DFT results

## gaseous Mo(C4H6)⁻, sextet, anion of: (butadiene)molybdenum
ωB97M-V//ωB97X-D3(BJ) results
remark: a ground state's spin is unsure
electronic energy difference E(quartet) − E(sextet): 0.02 eV

## HfO2 doped with 12.5% Mo (cation-site basis) in the polar orthorhombic Pca2_1 phase, with 6.25% cation vacancies (cation-site basis) as charge compensation, stress-free, one quasi-random Hf26Mo4O64 cell, single domain, axis 1 the long one and 3 along the polarization as counted from fluorite
LDA results
remark: not checked against measurements; uncertain, as one strain is very soft; functionals disagree widely
d33: -2.3 pm/V

## amorphous indium gallium oxide with an atomic In:Ga ratio of 1:1, O atom (bonded to 1 In and 2 Ga; to 2 In and 2 Ga without the defect; 3.22 Å from the defect) at an O vacancy (charge 0; the missing O was bonded to 1 In and 2 Ga; nearest metals Ga at 1.6 Å, In at 2.2 Å, Ga at 3.1 Å, Ga at 3.7 Å and In at 3.8 Å)
HSE06 on r²SCAN geometries results
remark: such values missed their lab check; a learned potential made the glass
¹⁷O QCC (C_Q): 4.58 MHz

## entrance-channel complex of the gas-phase Ga(CH3)3 + H2O2 → Ga(CH3)2(OOH) + CH4 protolysis, singlet
PW6B95-D3(BJ)//ωB97X-D3(BJ) results
remark: not checked against measurements
enthalpy relative to the separated reactants at 298 K: -35.3 kJ mol⁻¹

## aqueous-phase Si–H hydrolysis by H2O in the Si(SiH3)3-H cluster model of Si, 3 further explicit waters, in pure water, associative path
PBE0-D3(BJ)/SMD//B3LYP-D4 results
remark: this method missed its lab check
Gibbs free energy of the reactant complex relative to the separated reactants at 25 °C: 21.8 kJ mol⁻¹
G(adduct intermediate) − G(separated reactants) at 25 °C: 119.0 kJ mol⁻¹
ΔG‡ of TS2 measured from the separated reactants at 25 °C (Si–H scission and 2 H transfers): 131.3 kJ mol⁻¹
product-complex free energy at 25 °C, referenced to the free reactants: -14.8 kJ mol⁻¹

## gas-phase dissociative electron attachment e⁻ + c-C4F7 → C4F6⁻ (SMILES FC1(F)[C]C(F)(F)C1(F)F) + F, parent molecule: heptafluorocyclobutyl radical
PBE0-D3(BJ)//ωB97X-D3(BJ) results
remark: not checked against measurements
0 K thermochemical limit for the reaction: 2.32 eV

## an O vacancy near the interface of amorphous SiO2 on amorphous InGaZnO4, 1.2 Å into the amorphous InGaZnO4 from interface 2, at a site bonded to 3 In
HSE06 results
remark: one site in one model; an unsure charge correction; this method missed its lab check
disproportionation energy U_eff for 2 D^q → D^(q+1) + D^(q−1), q = 0: 1.73 eV

## atomic H adsorbed on Ni/Si-terminated NiSi(111) precovered with 1.9 (Cp) per nm², 1.54 nm² cell
optB88-vdW//rev-vdW-DF2 results
remark: the same calculation in rev-vdW-DF2 missed its lab check on clean surfaces; the clean surface's cell may differ in width
change in adsorption energy relative to the clean surface (positive = weaker binding): -0.04 eV

## 1L WS2 covered by amorphous HfO2, model's only S atom bonded to three W and one Hf in the monolayer WS2 in a stack
PBEsol on HSE06+D3(BJ) geometries results
remark: atoms' shifts narrowly missed their lab check; one small model of the interface
initial-state S 2p binding-energy shift (relative to the mean line inside the monolayer WS2): 0.34 eV

## one Cu atom on free-standing monolayer h-BN with a single B vacancy, at 2% biaxial tension, where it lands, in a periodic sheet of 71 atoms
r²SCAN+rVV10 results
HOMO energy referenced to vacuum at the atom-bearing face: -5.92 eV
E_LUMO vs. vacuum level on the side with the atom: -4.47 eV

## bare Cu(111), (cyclopentadienyl)tris(dimethylamido)hafnium adsorbed on a full inhibitor layer of butanethiol (bound by BuSH → C4H9S* + ½ H2; 6.1 per nm²), 1.48 nm² cell, gas at 10 Pa
transition-state theory on rev-vdW-DF2//r²SCAN+rVV10 results
remark: not checked against measurements; with estimated vibrations
lg θ_eq for molecular adsorption at 250 °C, with no reactions considered: -11.7

## amorphous indium zinc oxide with an atomic In:Zn ratio of 2:1, In atom (bonded to 5 O at 2.08 to 2.26 Å), defect-free, quenched sample 2
HSE06 on r²SCAN geometries results
remark: such values missed their lab check, which had only other elements; a learned potential made the glass
¹¹⁵In C_Q: 136 MHz